{"compound": "Y₃AuS₆", "space_group": "No. 2", "system": "600 K", "method": "r2SCAN", "lattice thermal conductivity (a) [W/(m K)]": 1.9, "lattice thermal conductivity (b) [W/(m K)]": 2.3, "lattice thermal conductivity (c) [W/(m K)]": 1.6}
{"compound": "Cr₄V₂O₉", "space_group": "No. 165", "system": "600 K", "method": "r2SCAN+U", "frequency below which heat is carried in 100 nm grains (50%) [cm-1]": 125, "frequency below which heat is carried in 100 nm grains (90%) [cm-1]": 280}
{"compound": "BaY₂O₄", "space_group": "No. 62", "system": "300 K", "method": "r2SCAN", "median free path (heat carriers) [nm]": 32, "median speed (heat carriers) [km/s]": 2.8, "median lifetime (heat carriers) [ps]": 10}
{"compound": "Ba(PF₆)F", "space_group": "No. 2", "system": "free holes", "method": "HSE06 with spin–orbit coupling", "Seebeck coefficient at 300 K (doping 1e+18 per cm³) [μV/K]": 718, "Seebeck coefficient at 300 K (doping 1e+19 per cm³) [μV/K]": 520, "Seebeck coefficient at 300 K (doping 1e+20 per cm³) [μV/K]": 320, "Seebeck coefficient at 300 K (doping 1e+21 per cm³) [μV/K]": 107}
{"compound": "TbMoO₄F", "space_group": "No. 14", "method": "r2SCAN", "rms displacement along one axis at 0 K (Tb) [Å]": 0.032, "rms displacement along one axis at 0 K (Mo) [Å]": 0.034, "rms displacement along one axis at 0 K (O) [Å]": 0.061, "rms displacement along one axis at 0 K (F) [Å]": 0.063}
{"compound": "Ni3Sn", "space_group": "P63/mmc", "system": "at 300 K", "method": "r2SCAN", "remark": "metallic, and in good metals electrons carry most of the heat; the lattice part leaves out scattering by electrons, so may be too high", "electronic thermal conductivity by Wiedemann Franz at 300 K [W/(m K)]": 64, "lattice thermal conductivity [W/(m K)]": 6.7, "isotopically pure lattice thermal conductivity [W/(m K)]": 6.9, "lattice thermal conductivity in 100 nm grains [W/(m K)]": 5.1, "lattice thermal diffusivity [mm²/s]": 2.2, "isochoric heat capacity [MJ/(m³ K)]": 3.10, "heat capacity weighted anharmonic linewidth percent of frequency": 1.4}
{"compound": "EuTiO3Cl", "space_group": "C2/m", "method": "r2SCAN", "isochoric specific heat at 298 K [J/(g K)]": 0.427}
{"compound": "CoP4O11", "space_group": "P21/c", "method": "HSE06", "electronic permittivity": 2.43, "refractive index": 1.56, "birefringence": 0.027, "reflectance below the gap": 0.048, "electronic polarisability [Å³ per formula unit]": 16.2}
{"compound": "luzonite-type In₀.₇₅Ga₀.₂₅As", "space_group": "No. 215", "method": "r2SCAN with spin–orbit coupling", "remark": "The undoped crystal's own electrons and holes change the coefficient by 10 μV/K or more up to 10¹⁸ per cm³ at 300 K, up to 10¹⁹ at 600 K and up to 10¹⁹ at 900 K, and the second set's often at heavier doping and lower temperature too. Those values, of which some even have their sign reversed, hang on the gap, and on giving electrons and holes the same relaxation time. r2SCAN usually makes a gap too narrow. HSE06 gives these bands a gap of 0.48 eV", "undoped Seebeck coefficient with scattering by density of states (300 K) [μV/K]": -222, "undoped Seebeck coefficient with scattering by density of states (600 K) [μV/K]": -98, "undoped Seebeck coefficient with scattering by density of states (900 K) [μV/K]": -67}
{"compound": "TaVO₄", "space_group": "No. 14", "system": "300 K", "method": "r2SCAN+U", "frequency below which heat is carried (50%) [cm-1]": 86, "frequency below which heat is carried (90%) [cm-1]": 226}
{"compound": "Tl₂Cu₂NpS₄", "space_group": "No. 12", "method": "r2SCAN", "rms displacement at 298 K (Tl, a) [Å]": 0.174, "rms displacement at 298 K (Tl, b) [Å]": 0.169, "rms displacement at 298 K (Tl, c) [Å]": 0.168, "rms displacement at 298 K (Cu, a) [Å]": 0.108, "rms displacement at 298 K (Cu, b) [Å]": 0.121, "rms displacement at 298 K (Cu, c) [Å]": 0.149}
{"compound": "NaSmTe2", "space_group": "R-3m", "method": "r2SCAN+rVV10 and r2SCAN", "strongest infrared line [cm-1]": 128, "strongest infrared line's intensity [km/mol]": 377, "total infrared intensity [km/mol]": 838, "highest polar longitudinal frequency [cm-1]": 184}
{"compound": "ZrGeTeSe₃", "space_group": "No. 36", "system": "free holes", "method": "HSE06 with spin–orbit coupling", "Seebeck coefficient at 600 K (doping 1e+18 per cm³) [μV/K]": 501, "Seebeck coefficient at 600 K (doping 1e+19 per cm³) [μV/K]": 305, "Seebeck coefficient at 600 K (doping 1e+20 per cm³) [μV/K]": 132, "Seebeck coefficient at 600 K (doping 1e+21 per cm³) [μV/K]": 32}
{"compound": "Li₂Si₂O₅", "space_group": "No. 60", "system": "600 K", "method": "r2SCAN", "cubic forces at classical thermal displacements percent of harmonic": 20, "four phonon percent of heat carrying phonons scattering": 24, "tunnelling percent of conductivity": 25}
{"compound": "NiFe₂(PO₄)₂", "space_group": "No. 14", "method": "r2SCAN+U", "rms displacement at 298 K (P, a) [Å]": 0.070, "rms displacement at 298 K (P, b) [Å]": 0.064, "rms displacement at 298 K (P, c) [Å]": 0.069, "rms displacement at 298 K (O, a) [Å]": 0.089, "rms displacement at 298 K (O, b) [Å]": 0.081, "rms displacement at 298 K (O, c) [Å]": 0.088}
{"compound": "TiSe5", "space_group": "Cmcm", "method": "r2SCAN with spin–orbit coupling", "remark": "The undoped crystal's own electrons and holes change the coefficient by 10 μV/K or more up to 10¹⁹ per cm³ at 300 K, up to 10¹⁹ at 600 K and up to 10²⁰ at 900 K, and the second set's often at heavier doping and lower temperature too. Those values, of which some even have their sign reversed, hang on the gap, and on giving electrons and holes the same relaxation time. r2SCAN usually makes a gap too narrow. HSE06 gives these bands a gap of 0.13 eV", "undoped conductivity over relaxation time (300 K) [×10¹⁸ per Ω m s]": 1.2, "undoped conductivity over relaxation time (600 K) [×10¹⁸ per Ω m s]": 6.8, "undoped conductivity over relaxation time (900 K) [×10¹⁸ per Ω m s]": 14}